Computed values

Compound  Case  Method  Remark  Mean length of the stretching bonds [Å]
OH-terminated α-cristobalite SiO$_2$(101) with 4.9 single Si-OH groups per nm²  band of the O-H stretch of weakly hydrogen-bonded OH bonded to Si (the 2nd highest in wavenumber of 3 such; one mode per cell) at the reacting site after the step Hf-O-H* + TiCl4 → Hf-O-TiCl3* + HCl (earlier: HfCl4 binds at O-H and loses Cl as HCl, then H2O replaces the grafted group's Cl with OH, releasing HCl (three times)), cell area 1.6 nm²  DFT (PBEsol)  the product may have lower forms  0.980
β-Si$_3$N$_4$(0001) with 6.0 NH$_2$/nm² and 6.0 NH/nm²  band of the antisymmetric N-H stretch of NH2 bonded to Hf (one mode per cell) at the reacting site before the step N-HfCl2(NH2)* + NH3 → N-HfCl(NH2)2* + HCl (earlier: HfCl4 binds at N-H and loses Cl as HCl, then NH3 replaces the grafted group's Cl with NH2, releasing HCl), cell area 1.5 nm²  rev-vdW-DF2  -  1.026
p(2×2)-O on Ru(0001) at a quarter monolayer in hcp hollows  band of the antisymmetric C-H stretch of CH3 bonded to C (2 modes per cell) at the reacting site after the step Pt(MeCp)Me3 → Pt(MeCp)Me2* + Me*, cell area 1.0 nm²  DFT (PBEsol)  the product may have lower forms  1.103